First-principles data

DFT-HSE06 predicts that Ge substituting for C in Ti4InSiC2 (P-6m2) (1 in 8) (remark: doubtful: it includes the strain energy of another functional's geometry) has a substitutional energy of 4.08 eV.
DFT-PBEsol gives aluminum substituting for tin (site 2 of 3) in hexagonal CaNb₆Sn₆ intermetallic (No. 191) (1 in 18) a substitutional energy of 0.58 eV.
DFT-r2SCAN predicts that rhodium substituting for silicon (site 2 of 2) in 4H-silicon carbide (1 in 16) has a substitutional energy of 4.29 eV.
DFT-HSE06 gives manganese substituting for nickel in rhombohedral magnesium nickel arsenide (Mg₂Ni₃As) (No. 166) (1 in 12) (remark: doubtful: it includes the strain energy of another functional's geometry) a substitutional energy of 0.71 eV.
DFT-PBEsol predicts that Mg substituting for Na in CsNaPH (P3m1) (1 in 9) has a substitutional energy of 0.53 eV.
r2SCAN+rVV10 gives aluminum substituting for arsenic (4-fold site) in monoclinic yttrium copper arsenide (YCuAs₂) (No. 12) (1 in 16) (remark: doubtful: the cells may differ in a second way, such as a distortion that only some of them made, so their differences needn't come from the stated change) a substitutional energy of 2.29 eV.
DFT-PBEsol predicts that zinc substituting for aluminum in L21 VNi₂Al (1 in 8) has a substitutional energy of 0.82 eV.
DFT-PBEsol gives aluminum substituting for zinc (site 2 of 2) in tetragonal cadmium mercury zinc telluride (Cd₂Hg₃Zn₃Te₈) (No. 81) (1 in 6) (remark: doubtful) a substitutional energy of 0.31 eV.
PET-OMat-S (machine-learned potential) predicts that hafnium substituting for zirconium in hexagonal scandium zirconium sulfide (Sc₂ZrS₃) (No. 194) (1 in 6) has a substitutional energy of 0.46 eV.
DFT-PBEsol gives oxygen substituting for fluorine in cubic magnesium thallium manganese fluoride (MgTl₂MnF₆) (No. 225) (1 in 18) a substitutional energy of 1.79 eV.
vdW-DF2 predicts that chlorine substituting for oxygen (site 4 of 4) in orthorhombic strontium calcium tin oxide (SrCaSn₂O₆) (No. 31) (1 in 24) (remark: doubtful: it includes the strain energy of another functional's geometry) has a substitutional energy of 3.09 eV.
DFT-PBEsol gives lead substituting for indium (site 2 of 6) in monoclinic In₆NP₃As₂ (No. 6) (1 in 12) a substitutional energy of 0.98 eV.
PET-OMat-S (machine-learned potential) gives Si substituting for Bi in Ag4SnBi (F-43m) (1 in 4) a substitutional energy of 0.93 eV.
PET-MAD-S 1.6 (machine-learned potential) gives gold substituting for palladium in hexagonal Zr₂PtPdAl₂ intermetallic (No. 187) (1 in 6) a substitutional energy of 0.16 eV.
PET-OMat-S (machine-learned potential) gives Zn substituting for Sb in Rb3SbF6 (R3) (1 in 4) a substitutional energy of 0.75 eV.
DFT-HSE06 predicts that nitrogen substituting for oxygen (4-fold site) in perovskite sodium uranate(V) (1 in 24) (remark: doubtful: it includes the strain energy of another functional's geometry) has a substitutional energy of 5.22 eV.
SevenNet-0 (machine-learned potential) predicts that tin substituting for lead in orthorhombic PbCd₃SSe₃ (No. 25) (1 in 4) has a substitutional energy of 0.24 eV.
r2SCAN+rVV10 gives sulfur substituting for oxygen (4-fold site) in bilayer nickelate La326 (1 in 18) (remark: doubtful: it includes the strain energy of another functional's geometry) a substitutional energy of 3.95 eV.
SOGGA11 predicts that zinc substituting for aluminum in tetragonal Ba₂Al intermetallic (No. 139) (1 in 9) (remark: doubtful: it relaxed to a cell whose proportions differ from the given one's by over 8%) has a substitutional energy of 0.14 eV.
DFT-PBEsol predicts that Sn substituting for Ge in BaAu2GeTe4 (I222) (1 in 4) has a substitutional energy of -0.23 eV.
r2SCAN+SOC predicts that phosphorus substituting for selenium (next to 3 Cu and 1 Ti) in tetragonal TiCu₆GeSe₈ (No. 119) (1 in 16) (remark: doubtful: it includes the strain energy of another functional's geometry) has a substitutional energy of 1.27 eV.
rVV10 gives antimony substituting for tantalum (site 3 of 4) in monoclinic tantalum molybdenum selenide (Ta₄MoSe₁₀) (No. 8) (1 in 12) a substitutional energy of 3.32 eV.
DFT-PBEsol gives Pt substituting for Rh in CaRh2P2 (I4/mmm) (1 in 10) a substitutional energy of 0.63 eV.
mBEEF predicts that arsenic substituting for silicon in tetragonal zinc silicate (No. 122) (1 in 6) (remark: doubtful: it includes the strain energy of another functional's geometry) has a substitutional energy of 6.49 eV.